Formula	Space group	Method	Remark	Result
Pd-Au-Sn compound Pd3Au2Sn8	Cmmm	DFT (r2SCAN)	-	unscreened free-carrier plasma energy ħω_p 5.62 eV; lowest bare plasma energy over all polarisations 5.52 eV; energy of the lowest plasmon mode 12.69 eV; Q_LSP (−ε′/ε″) at 633 nm 1.1; α_s (opaque sample) 25 %; visible light transmittance of a 10 nm film 28 %
Ca-Au-Zn-Ga compound CaAu2Zn2Ga	P-3m1	DFT (r2SCAN)	-	L* value 88; a* (CIELAB colour) -2; CIELAB b* -1; chroma C* 2
W-Al compound W3Al	Cmmm	DFT (r2SCAN)	-	principal component of the electric field gradient at the aluminum site -2.44 ×10²¹ V/m²; η of the EFG at Al 0.88; Al quadrupolar coupling constant C_Q (absolute value) 8.63 MHz; Al NQR frequency ν_NQR (highest line) 2.33 MHz
Ni2Zr3B2N3	I4/mmm	DFT (r2SCAN)	-	total magnetic moment per atom 0.00 μB/atom
K3Nb2AsSe11	Cc	r2SCAN+rVV10	-	energy above the ground-state hull 0.0 meV atom⁻¹; crystal binding energy relative to isolated atoms 3.74 eV/atom; crystal density 4.41 g/cm³
USbTe	P4/nmm	r2SCAN+rVV10	-	unscreened free-carrier plasma energy ħω_p 3.67 eV; lowest bare plasma energy over all polarisations 0.55 eV; energy of the lowest plasmon mode 15.90 eV; α_s (opaque sample) 53 %; visible light transmittance of a 10 nm film 49 %; spectral extent of optical hyperbolicity 0.37 eV
K2Na4Fe2O5 (potassium sodium iron oxide)	P42/mnm	r2SCAN+U	-	formation energy from the elements -1.52 eV/atom
CuZn2AlTe4 (copper zinc aluminum telluride)	I-42m	hybrid DFT (HSE06)	-	theoretical lowest direct bandgap 2.26 eV; theoretical band-gap energy (incl. SOC) 2.01 eV; theoretical direct band gap with SOC 2.01 eV
Y2CoCu	Amm2	DFT (r2SCAN)	-	Y 4d partial density of states at the Fermi level per eV per Y atom 0.78; Co 3d partial density of states at the Fermi level per eV per Co atom 0.57; Cu 3d partial density of states at the Fermi level per eV per Cu atom 0.068
Ca2NiAuN	P4/mmm	DFT (r2SCAN)	-	unscreened free-carrier plasma energy ħω_p 3.60 eV; lowest bare plasma energy over all polarisations 2.71 eV; energy of the lowest plasmon mode 8.35 eV; α_s (opaque sample) 48 %; visible light transmittance of a 10 nm film 35 %; spectral extent of optical hyperbolicity 0.00 eV
C10H12Cl2N2	P21/c	hybrid DFT (HSE06)	-	theoretical bandgap energy 3.62 eV
V-Co-Ga compound V3Co3Ga2	R3m	DFT (r2SCAN)	-	average net Bader charge per V atom 0.77 e; average net Bader charge per Co atom -0.65 e; average net Bader charge per Ga atom -0.19 e
Hg2CdTe2S	Cmc21	r2SCAN+rVV10	-	electron m* (∥ a) 0.032 m_e; b-axis electron effective mass 0.037 m_e; electron effective mass along [001] 0.043 m_e
SrY2GeN4	Cmcm	DFT (r2SCAN)	-	principal component of the electric field gradient at the strontium site 3.22 ×10²¹ V/m²; η of the EFG at Sr 0.71; Sr quadrupolar coupling constant C_Q (absolute value) 23.7 MHz; Sr NQR frequency ν_NQR (highest line) 3.79 MHz; principal component of the electric field gradient at the yttrium site 4.94 ×10²¹ V/m²; η of the EFG at Y 0.23
Ta2NbRh	P4/mmm	DFT (r2SCAN)	-	Im ε_inter at ħω = 3 eV 15; Im ε_inter at ħω = 5 eV 15
Ba2ZnAs2 (barium zinc arsenide)	Cmc21	r2SCAN+rVV10 shifted to the HSE06 gap	-	RI (long-wavelength limit) 3.04; high-frequency dielectric constant ε_∞ 9.22; n(589 nm) 3.54; optical birefringence (λ → ∞) 0.173; 589 nm birefringence 0.074; photon energy hν at the 1 per micron onset of direct absorption 1.29 eV
ordered Ba0.5Sr2.5Ga2	C2/m	DFT (r2SCAN)	-	compression modulus 24 GPa
La-Pd-Pt compound LaPd6Pt6	Immm	DFT (r2SCAN)	-	avg. Bader vol. (La) 19.6 Å^3; avg. Bader vol. (Pd) 16.1 Å^3; avg. Bader vol. (Pt) 17.1 Å^3
BaAu2BiAs (barium gold bismuth arsenide)	P21/m	r2SCAN+rVV10	-	Ba 5p orbital occupancy per atom 6.0; mean energy of the filled barium 5p states measured from the Fermi level -13.82 eV; Au 5d orbital occupancy per atom 9.7; mean energy of the filled gold 5d states measured from the Fermi level -4.70 eV; Bi 6s orbital occupancy per atom 1.9; mean energy of the filled bismuth 6s states measured from the Fermi level -11.02 eV
C13H18ClNO2S	P-1	r2SCAN+rVV10	-	energy offset between the first and second valence bands 0.02 eV
CeGaSn2Cl8	P-1	r2SCAN+U	-	total magnetic moment per atom 0.08 μB/atom
Na3CmF8	I4/mmm	DFT (r2SCAN)	-	magnitude of the Cm spin magnetic moment with spin-orbit coupling 4.87 μ_B; total spin magnetization with SOC 4.83 μB per formula unit
Ca2MnIr3Si4	P-4m2	DFT (r2SCAN)	-	unscreened plasma frequency 3.83 eV; root mean square (RMS) electron velocity on the Fermi surface 4.34 ×10⁵ m/s; resistivity–mean free path product (ρλ) 15.7 ×10⁻¹⁶ Ω m²; ω_p,min 1.43 eV; Drude plasma energy (maximum over directions) 4.58 eV; ρλ product along the best axis 11.1 ×10⁻¹⁶ Ω m²
LiEu2Fe2N3	C2/c	DFT (r2SCAN)	-	bulk modulus divided by modulus of rigidity 1.63; longitudinal sound velocity v_L 4.80 km/s; transverse speed of sound 2.79 km/s; mean sound speed 3.09 km/s; characteristic Debye temperature Θ 380 K; κ_min 0.98 W/(m K)
NaNpSn2I8 (sodium neptunium tin iodide)	P2/m	r2SCAN+U	-	avg. Bader vol. (Na) 10.6 Å^3; avg. Bader vol. (Np) 23.9 Å^3; avg. Bader vol. (Sn) 26.0 Å^3; avg. Bader vol. (I) 53.1 Å^3
Ba2GaSbS5	Cmc21	hybrid DFT (HSE06)	-	theoretical bandgap energy 1.99 eV
Y2AgGa9	P4/mmm	DFT (r2SCAN)	-	Im ε_inter at ħω = 0.5 eV 88; Im ε_inter at ħω = 0.75 eV 74; Im ε_inter at ħω = 1 eV 70; Im ε_inter at ħω = 1.25 eV 58; Im ε_inter at ħω = 1.5 eV 45; Im ε_inter at ħω = 2 eV 38
Eu-Rh-Ir compound Eu2RhIr3	R-3m	DFT (r2SCAN)	-	formation energy from the elements -0.57 eV/atom
Rb3CeV2O8 (rubidium cerium vanadium oxide)	P-3m1	r2SCAN+U	-	conduction-band effective mass 1.80 m_e
AgMnOTe	P4/nmm	DFT (r2SCAN)	metallic, and in good metals electrons carry most of the heat	bulk modulus divided by modulus of rigidity 2.90; longitudinal sound velocity v_L 3.93 km/s; transverse speed of sound 1.91 km/s; mean sound speed 2.14 km/s; characteristic Debye temperature Θ 236 K; κ_min 0.59 W/(m K)
Sc4GaSbO	Cmcm	DFT (r2SCAN)	-	Fermi-level density of states g(E_F) in the presence of SOC 0.56 per eV per atom
Ba2CuAuP2 (barium copper gold phosphide)	P-6m2	r2SCAN+rVV10	-	compression modulus 67 GPa